Simulation summary

With LDA, we obtain for a two-dimensional structure of hexagonal ordered InTe0.5Se0.5 (space group No. 186) (1 layer) (remark: doubtful) an ionization potential of 5.8 eV. With r2SCAN+rVV10, we obtain for the (100) surface of Cd4HgS4Te (space group Imm2) (4.2 Å film) an ionization potential of 5.5 eV. Calculations on a (010) slab of monoclinic HgTl2SnI4 (space group No. 12) (7.0 Å film) with HSE06 yield an ionization potential of 5.7 eV. Calculations on a (11-20) slab of rhombohedral Pb4CdS3Se2 (space group No. 160) (6.2 Å film) with HISS (remark: doubtful: the cell's symmetry or starting geometry may have kept it from a lower structure) yield an ionization potential of 5.3 eV. With HISS+SOC, we obtain for the (010) surface of wolframite-type GaTaO4 (space group P2/c) (11.2 Å film) an ionization potential of 9.4 eV. With HISS+SOC, we obtain for a two-dimensional structure of orthorhombic WMoS3Se (space group No. 26) (1 layer) (remark: doubtful) an ionization potential of 6.3 eV. With HSE06@PBE, we obtain for a (100) slab of orthorhombic Zn3SSeTe (space group No. 44) (4.0 Å film) an ionization potential of 5.8 eV. Calculations on a (110) slab of tetragonal ordered MgSe0.5Te0.5 (space group No. 122) (8.8 Å film) with HISS yield an ionization potential of 6.8 eV. With PBEsol, we obtain for a (010) slab of monoclinic RbSb (space group No. 14) (10.7 Å film) an ionization potential of 3.0 eV. Calculations on a (11-20) slab of trigonal MgYAlGe2 (space group No. 156) (8.5 Å film) with LDA yield an ionization potential of 4.0 eV. With HSE06, we obtain for a (001)-cut slab of NdTeCl (about 8 Å thick, with Se for the outermost Te) an ionization potential of 6.4 eV. Calculations on a (11-20) slab of rhombohedral Sr2CuO2Br (space group No. 166) (8.0 Å film) with SG4 yield an ionization potential of 3.1 eV. Calculations on a two-dimensional structure of rhombohedral Bi2Se2Te (space group No. 160) (3 layers) with r2SCAN+D3(BJ) (remark: doubtful) yield an ionization potential of 4.7 eV. Calculations on a (010) slab of monoclinic KGeF3 (space group No. 11) (11.2 Å film) with LDA yield an ionization potential of 6.2 eV. With TASK, we obtain for the (010) surface of Mg3S2Se (space group Immm) (10.6 Å film) an ionization potential of 5.2 eV. With r2SCAN+D3(BJ), we obtain for a sheet of Hf2ZrS2Se4 (space group C2/m) (2 layers) an ionization potential of 6.1 eV.